Simulation summary

With RPBE ΔSCF on r²SCAN+rVV10 geometries, we obtain for a surface Mo atom (bonded to 10 Mo, and to Cl of the adsorbate; level with the adsorbate-free surface's top heavy atom; one of 4 alike) beside the adsorbed product of the step BCl3 → BCl2* + Cl* on adsorbate-free Mo (110) facet (coverage 0.89 per nm²) (remark: its lab check passed, but had no case like this; the product may have lower forms) a core-level Mo 3d5/2 binding energy (from the Fermi level, calibrated to one measured line) of 227.72 eV and a core-level Mo 3d5/2 binding-energy shift (relative to the substrate's own line) of -0.17 eV.